Relaxed structures from a DFT study of an O vacancy near the interface of HfO2/SiO2 on Si(001) (model 2)

They can include metastable forms and reference structures, such as a clean host or a free molecule. Learned potentials proposed many of the starting structures, and made any amorphous part.

A periodic cell (H8Hf66O259Si244, charge +2), relaxed in HSE06:
577
Lattice="10.8885 10.8885 0 -10.8885 10.8885 0 -0.2638 -0.329 39.0348" pbc="T T T"
O -2.905 7.975 0.199
O 7.975 7.982 0.197
O 2.749 8.025 0.266
O 2.745 18.953 0.277
O -8.194 13.465 0.362
O 2.697 13.454 0.369
Si -1.835 9.159 0.573
Si 9.036 9.176 0.575
Si -3.502 12.493 0.647
Si 1.66 17.781 0.631
Si -4.019 6.877 0.691
Si 1.669 6.857 0.66
Si 6.873 6.872 0.684
Si 3.847 9.157 0.745
Si 1.611 12.3 0.748
Si 7.37 12.519 0.677
Si -1.891 14.31 0.744
Si -1.897 3.435 0.76
Si -7.032 9.179 0.752
Si -9.282 12.312 0.75
Si -7.106 14.585 0.823
Si 3.767 14.598 0.818
Si -0.096 8.004 1.767
Si -0.104 18.908 1.759
Si -2.845 5.235 1.935
Si -5.394 13.383 1.868
Si 5.479 13.405 1.879
Si -2.839 16.114 1.921
Si -0.094 2.519 1.975
Si -2.774 10.739 2.049
Si 2.69 10.703 2.047
Si -0.091 13.401 1.969
Si 2.653 5.284 2.107
Si -5.506 8.02 2.086
Si 5.382 8.011 2.08
Si -8.201 10.716 2.05
Si 8.102 10.75 2.058
Si 2.632 16.191 2.084
Si -1.41 6.621 3.221
Si -1.41 17.512 3.209
Si 1.234 9.326 3.274
Si -6.775 12.073 3.318
Si 4.109 12.071 3.316
Si -4.175 14.792 3.326
Si 6.707 14.8 3.338
Si 1.23 20.223 3.272
Si 1.226 3.92 3.362
Si 4.05 6.615 3.422
Si -4.174 9.417 3.402
Si 6.709 9.415 3.401
Si -1.35 12.019 3.393
Si 9.536 12.022 3.398
Si 1.223 14.816 3.35
Si 4.039 17.507 3.411
Si -2.763 7.986 4.638
Si -8.205 13.439 4.644
Si 2.677 13.442 4.636
Si -2.765 18.871 4.633
Si -0.111 5.294 4.691
Si 2.618 7.995 4.669
Si -0.035 10.659 4.736
Si -2.775 13.425 4.661
Si 8.11 13.429 4.665
Si -5.504 16.119 4.739
Si 5.374 16.127 4.739
Si -0.115 16.184 4.684
Si 2.614 18.887 4.664
Si -0.036 21.55 4.738
Si -5.525 10.735 4.767
Si 5.359 10.734 4.767
Si -1.45 3.91 6.042
Si -4.131 6.628 6.023
Si 1.278 6.632 6.037
Si -9.548 12.061 6.023
Si 1.338 12.063 6.019
Si -1.45 14.799 6.038
Si -4.127 17.514 6.023
Si 1.275 17.521 6.032
Si -6.917 9.347 6.051
Si -1.43 9.321 6.06
Si 3.972 9.347 6.054
Si -4.134 12.096 6.061
Si 6.753 12.094 6.061
Si -6.887 14.782 6.071
Si 3.997 14.781 6.068
Si -1.432 20.208 6.057
Si -0.05 2.535 7.361
Si -2.802 5.269 7.404
Si 2.635 5.274 7.401
Si -5.528 7.972 7.374
Si -0.069 7.97 7.418
Si 5.362 7.97 7.373
Si -8.243 10.708 7.425
Si -2.796 10.705 7.4
Si 2.643 10.711 7.424
Si 8.091 10.703 7.399
Si -5.497 13.44 7.422
Si -0.052 13.424 7.359
Si 5.388 13.44 7.42
Si -2.799 16.156 7.405
Si 2.631 16.162 7.398
Si -0.071 18.857 7.416
Si 1.281 3.902 8.743
Si -4.167 9.326 8.736
Si 6.721 9.324 8.735
Si -6.86 12.063 8.749
Si -1.422 12.077 8.732
Si 4.026 12.063 8.748
Si 9.466 12.075 8.73
Si 1.279 14.79 8.742
Si -1.44 6.614 8.761
Si 4 6.629 8.764
Si 1.276 9.342 8.774
Si -4.148 14.814 8.785
Si 6.738 14.813 8.783
Si -1.439 17.501 8.761
Si 3.999 17.517 8.761
Si 1.277 20.228 8.772
Si -0.098 5.242 10.107
Si -2.808 7.971 10.108
Si 2.645 7.995 10.144
Si -5.518 10.685 10.09
Si -0.126 10.679 10.103
Si 5.369 10.684 10.088
Si -8.22 13.438 10.077
Si 2.667 13.438 10.078
Si -2.742 13.461 10.118
Si 8.146 13.461 10.115
Si -0.098 16.129 10.109
Si -5.532 16.163 10.133
Si 5.356 16.163 10.131
Si -2.808 18.857 10.108
Si 2.645 18.882 10.143
Si -0.125 21.566 10.101
Si 1.234 6.612 11.449
Si -4.12 12.049 11.378
Si 6.769 12.048 11.375
Si -9.62 12.064 11.354
Si 1.268 12.065 11.359
Si 1.235 17.499 11.449
Si -4.158 6.628 11.486
Si -1.488 9.328 11.501
Si -6.864 9.362 11.499
Si 4.024 9.363 11.5
Si -6.871 14.775 11.478
Si 4.017 14.775 11.476
Si -4.158 17.514 11.489
Si -1.488 20.214 11.499
Si -1.41 3.928 11.552
Si -1.41 14.816 11.556
Si -8.304 10.759 12.749
Si 5.448 13.369 12.747
Si 0.024 2.501 12.803
Si 2.604 5.26 12.78
Si -0.147 7.931 12.848
Si -2.854 10.73 12.834
Si 8.035 10.729 12.829
Si 2.584 10.759 12.751
Si -5.441 13.369 12.75
Si 0.023 13.389 12.809
Si 2.604 16.147 12.78
Si -0.146 18.818 12.847
Si -2.842 5.282 12.909
Si -5.465 8.02 12.861
Si 5.422 8.019 12.862
Si -2.843 16.169 12.913
Si 4.004 6.611 14.084
Si 1.258 9.347 14.081
Si -6.921 12.125 14.07
Si -1.397 12.053 14.111
Si 3.97 12.125 14.07
Si 9.493 12.052 14.102
Si 4.006 17.5 14.08
Si 1.257 20.236 14.077
Si 1.374 3.836 14.218
Si -4.159 14.685 14.225
Si 1.375 14.725 14.223
Si 6.731 14.687 14.219
Si -1.551 6.678 14.337
Si -4.227 9.467 14.308
Si 6.664 9.466 14.305
Si -1.549 17.564 14.337
Si -8.083 8.158 15.346
Si -5.929 15.768 15.298
Si 4.963 15.77 15.296
Si -0.362 4.915 15.355
Si 2.806 8.158 15.352
Si -0.24 10.519 15.43
Si -7.501 13.99 15.399
Si 3.393 13.991 15.398
Si -0.363 15.801 15.359
Si -0.241 21.409 15.426
Si -2.511 2.643 15.522
Si -6.02 10.525 15.521
Si 4.874 10.524 15.518
Si -2.515 13.53 15.534
Si -2.609 8.448 15.682
Si 8.281 8.447 15.678
O -1.467 3.84 15.891
O -7.021 9.281 15.889
O 3.87 9.282 15.889
O -1.469 14.727 15.894
O -1.36 9.452 16.008
O -1.36 20.342 16.005
O 2.084 7.463 16.639
H -10.48 11.153 16.608
H 0.41 11.15 16.612
O 2.082 18.342 16.626
O 0.401 5.354 16.704
H -5.627 16.114 16.717
H 5.267 16.116 16.714
O 0.393 16.24 16.713
O -2.846 12.771 16.945
O 8.044 12.764 16.927
O -5.841 11.268 16.975
O 5.059 11.266 16.972
O -7.105 13.584 16.973
O 3.797 13.584 16.97
O -3.319 8.307 17.181
O 7.571 8.303 17.177
Si 1.163 6.481 17.499
Si 1.161 17.371 17.496
Si -6.258 12.554 17.879
Si 4.645 12.553 17.874
O 0.006 7.378 18.191
O 0.008 18.279 18.182
Si -3.304 12.329 18.431
Si 7.597 12.326 18.416
O 2.081 5.619 18.53
O -3.316 10.69 18.521
O 7.585 10.687 18.511
O 2.08 16.515 18.53
Si -3.336 9.08 18.604
Si 7.554 9.079 18.598
O -4.828 12.926 18.592
O 6.075 12.924 18.587
O -7.015 7.398 19.059
O 3.903 7.362 19.066
O -7.325 12.359 19.119
O 3.578 12.352 19.112
O -6.786 9.933 19.395
O 4.062 9.906 19.374
O -2.258 2.008 19.537
O -4.602 8.534 19.497
O -2.06 8.538 19.478
O 6.284 8.55 19.493
O -2.067 19.413 19.479
Si -0.565 7.894 19.586
O -2.283 12.902 19.564
Si -0.565 18.779 19.582
Si 3.039 6.144 19.694
Si 3.037 17.05 19.691
Si 4.711 8.515 19.846
Si -6.176 8.522 19.851
Si -7.281 11.211 20.217
Si 3.602 11.196 20.2
O 4.133 16.02 20.241
O 4.111 5.098 20.264
O 0.527 8.783 20.308
O 0.521 19.67 20.309
O -0.926 6.587 20.545
O -0.923 17.465 20.531
O -0.439 3.763 20.579
O -0.442 14.643 20.606
O -4.148 5.787 20.745
O -4.175 16.685 20.732
Si -1.265 2.359 20.79
Si -1.279 13.246 20.812
O 1.996 6.56 20.898
O 2.199 10.774 20.947
O 1.994 17.446 20.902
O -0.18 1.12 20.994
O -8.682 10.762 20.957
O -0.203 11.996 20.995
Si -5.513 15.969 21.266
Si 5.383 15.975 21.258
O -6.694 8.337 21.401
O 4.2 8.346 21.4
O 4.574 11.539 21.429
O -6.324 11.579 21.449
Hf -2.67 6.737 21.616
Hf -2.677 17.625 21.588
Hf 1.949 8.497 21.683
O -5.31 14.432 21.683
O 5.559 14.43 21.66
Hf 1.942 19.383 21.688
Hf 0.198 5.227 21.794
O -3.936 10.501 21.849
O 6.97 10.487 21.834
Hf 0.19 16.125 21.805
Si -9.895 11.416 21.919
Si 0.985 11.42 21.911
O -2.13 2.403 22.175
O -2.127 13.292 22.21
O -1.85 8.708 22.337
O -1.846 19.57 22.327
Si 5.607 11.082 22.54
O -4.134 7.922 22.595
O 6.755 7.918 22.597
Si -5.302 11.087 22.559
O -1.762 5.456 22.731
O -10.222 10.002 22.702
O 0.68 10.005 22.701
O -1.79 16.348 22.713
O -5.856 5.714 22.78
O 5.028 5.715 22.79
Si -3.3 9.325 22.764
Si 7.602 9.315 22.755
O 1.614 1.58 22.934
O 1.592 12.483 22.921
O 0.543 7.332 22.962
O 0.531 18.212 22.971
O -0.063 3.749 23.1
O 2.003 4.995 23.122
O -0.079 14.678 23.138
O 1.998 15.888 23.136
O -8.038 8.155 23.503
O 2.869 8.154 23.502
O -4.955 12.348 23.544
O 5.945 12.349 23.512
Hf -6.032 7.736 23.592
Hf 4.871 7.729 23.601
O -5.702 9.909 23.613
O 5.231 9.92 23.631
Hf -5.538 14.476 23.608
Hf 5.346 14.469 23.589
Hf -1.834 3.307 23.896
Hf -1.843 14.214 23.925
Hf -0.485 8.82 23.993
Hf -0.496 19.703 24.001
Hf 1.56 3.182 24.126
Hf 1.556 14.072 24.127
O 7.857 9.889 24.249
O -3.741 3.968 24.265
O -3.077 9.896 24.265
O -7.245 13.745 24.347
O 3.637 13.738 24.324
O -3.751 14.869 24.311
Hf 1.933 6.533 24.445
Hf 1.932 17.423 24.461
O -1.935 7.7 24.934
O -1.936 18.579 24.965
O -0.181 2.407 25.214
O 3.766 6.564 25.205
O -4.79 7.534 25.247
O -0.194 13.304 25.221
O 3.779 17.456 25.185
O 6.097 7.512 25.263
Hf -4.281 11.348 25.305
Hf 6.599 11.317 25.276
O 8.216 12.739 25.262
O -2.676 12.762 25.298
O 0.615 5.219 25.356
O -0.028 10.229 25.422
O 0.626 16.121 25.408
O -0.026 21.118 25.419
O 0.647 7.817 25.604
O 0.643 18.713 25.615
O -1.834 4.476 25.902
O -5.702 15.316 25.882
O 5.191 15.301 25.852
O -1.846 15.395 25.94
Hf -0.952 6.323 26.079
O 1.985 14.199 26.15
Hf -0.937 17.236 26.148
O 1.986 3.332 26.159
O 5.786 12.885 26.212
Hf -1.133 0.832 26.297
Hf -3.383 8.604 26.316
Hf 7.527 8.585 26.329
Hf -1.126 11.731 26.312
O -5.097 12.905 26.268
Hf -3.758 3.624 26.387
Hf -7.003 13.705 26.428
Hf 3.889 13.697 26.407
Hf -3.761 14.54 26.439
O -5.272 10.09 26.453
O 5.622 10.072 26.454
O -2.733 10.537 26.614
O 8.15 10.523 26.605
Hf -5.735 6.347 26.745
Hf 5.127 6.35 26.763
Hf 0.17 3.704 27.019
Hf 0.178 14.603 27.033
Hf -9.761 9.407 27.12
Hf 1.124 9.402 27.113
O -7.853 8.88 27.227
O 3.038 8.842 27.252
O -7.584 11.949 27.311
O 3.326 11.932 27.298
O -1.926 7.595 27.418
O -4.074 5.259 27.524
O -1.93 18.492 27.473
O -4.132 16.145 27.605
O -1.179 2.312 27.695
O -1.185 13.215 27.709
O -0.237 5.56 27.847
O -4.574 7.819 27.78
O 6.294 7.804 27.783
O 0.047 0.06 27.884
O 0.069 10.956 27.881
O -0.248 16.434 27.906
Hf -6.465 10.211 28.144
Hf 4.433 10.212 28.139
O 3.789 6.267 28.321
O 7.236 13.726 28.31
O -7.054 14.485 28.343
O 3.839 14.487 28.308
O 3.82 17.181 28.255
O -3.683 13.746 28.382
O 0.713 8.016 28.476
O 0.726 18.904 28.479
O 1.066 2.772 28.569
O 1.08 13.642 28.552
O -4.46 10.196 29.056
O 6.446 10.187 29.078
Hf -1.026 7.135 29.199
Hf -8.013 12.869 29.195
Hf 2.901 12.886 29.183
Hf -8.195 7.798 29.289
Hf 2.708 7.845 29.296
O 2.349 10.05 29.265
O -8.563 10.067 29.265
Hf -0.975 18.013 29.303
Hf -0.383 1.38 29.454
Hf -3.756 4.532 29.495
O -6.295 11.823 29.462
O 4.584 11.787 29.464
Hf -0.366 12.293 29.463
O -6.428 8.669 29.61
O 4.477 8.665 29.631
Hf -4.286 12.172 29.563
Hf 6.586 12.213 29.589
Hf -3.762 15.435 29.588
O -2.017 5.427 29.743
O -2.278 11.685 29.681
O 8.597 11.702 29.708
Hf -4.489 8.188 29.802
Hf 6.442 8.224 29.765
O -2.065 16.377 29.82
Hf 4.093 4.878 29.998
O -4.956 6.1 29.971
O -2.343 8.471 30.008
Hf 4.116 15.769 29.998
O 5.905 6.112 30.113
O -2.334 19.376 30.076
O 5.618 14.149 30.239
O -5.312 14.225 30.386
O -9.377 12.187 30.518
O 1.536 12.192 30.507
O 2.705 17.01 30.532
O 2.805 6.204 30.712
O 2.856 3.39 30.824
O -0.369 10.534 30.806
O 10.491 10.524 30.828
O 2.875 14.266 30.8
O -0.188 17.335 31.025
O -0.422 2.839 31.087
O -0.324 6.515 31.052
O 1.64 8.299 31.054
O -0.389 13.761 31.067
O 1.758 19.155 31.115
Hf -9.253 10.231 31.223
Hf -2.34 10.31 31.232
Hf 1.649 10.273 31.222
Hf 8.521 10.325 31.262
O -3.092 3.811 31.36
O -3.069 14.712 31.419
O -3.906 12.001 31.523
O 6.923 12.02 31.534
Hf -1.277 4.669 31.565
O -4.088 9.184 31.648
Hf -1.195 15.616 31.62
O 6.743 9.101 31.698
Hf 1.368 2.745 32.042
Hf 1.408 13.668 32.046
Hf 1.313 6.58 32.084
O 3.392 10.304 32.146
O -7.511 10.362 32.114
O 4.945 15.707 32.123
Hf -4.724 13.675 32.333
Hf 6.057 13.806 32.309
Hf 1.539 17.453 32.279
O 0.806 4.633 32.445
O 4.822 4.905 32.351
O 0.79 15.506 32.506
O -5.544 7.492 32.657
O 4.503 12.617 32.789
O -9.731 11.669 32.937
O 1.181 11.684 32.93
O -6.26 12.535 32.869
O 5.137 7.615 32.962
Si -4.679 8.779 33.121
Si -6.151 6.061 33.182
Si 5.351 6.077 33.22
Si 6.179 8.913 33.203
O 8.837 10.332 33.234
O -2.004 10.361 33.196
O -1.868 5.367 33.286
Si -6.697 11.046 33.308
Si 4.168 11.126 33.283
O -1.91 16.205 33.364
O 3.169 17.153 33.377
O 0.548 18.468 33.637
O 0.903 7.483 33.746
O -5.512 10.022 33.74
O 5.422 10.203 33.756
O -3.446 8.457 34.132
O 7.362 8.493 34.217
O -4.315 14.167 34.198
O 6.509 14.223 34.166
O 1.619 2.662 34.392
O 1.693 13.542 34.408
O -5.262 5.786 34.487
Si -9.194 11.851 34.457
Si 1.71 11.856 34.457
Si -2.278 9.536 34.566
Si 8.56 9.563 34.638
O -7.711 11.264 34.592
O 3.189 11.268 34.596
O -4.79 16.72 34.555
Si -1.634 5.143 34.858
Si -1.561 15.961 34.915
O -0.662 3.834 35.004
O -0.563 14.681 34.979
O -0.872 8.884 35.08
Si 0.03 18.519 35.147
Si -4.502 4.552 35.204
Si 0.123 7.615 35.156
O -0.985 19.781 35.248
Si -4.322 15.308 35.306
O -0.839 6.373 35.508
Si 0.828 3.595 35.555
O -10.124 11.331 35.648
O 0.776 11.322 35.638
Si 0.911 14.465 35.57
O -0.865 17.237 35.573
O -3.005 4.957 35.667
O 1.658 4.943 35.77
O -2.874 10.371 35.826
O -2.844 15.601 35.837
O 1.696 15.82 35.8
O 7.935 10.441 35.85
O 1.33 18.438 36.14
O 1.327 7.542 36.259
O -5.418 15.171 36.456
O 5.482 15.163 36.501
Si 1.949 6.151 36.845
Si 1.964 17.084 36.801
O 0.762 2.691 36.881
O 3.577 6.167 36.947
O 0.807 13.557 36.894
Si 0.256 1.151 37.031
Si 0.279 12.026 37.028
O 3.579 17.103 36.982
O -1.339 1.101 37.131
O -1.317 11.973 37.123
Si -2.477 10.851 37.321
Si 8.373 10.89 37.342
Si 4.718 5.181 37.58
Si 4.707 16.084 37.58
O -3.719 11.545 38.117
O 7.141 11.583 38.147
O 1.184 5.801 38.227
O -1.844 9.624 38.187
O 9.005 9.653 38.195
O 1.162 16.779 38.184
O 0.91 11.335 38.328
O -9.991 11.357 38.33
H -1.795 3.493 38.407
O -5.081 6.044 38.395
O 5.822 6.04 38.369
H -1.782 14.372 38.394
O 3.992 4.097 38.49
O 3.961 15.005 38.491
H -6.674 9.441 38.573
H 4.2 9.414 38.561
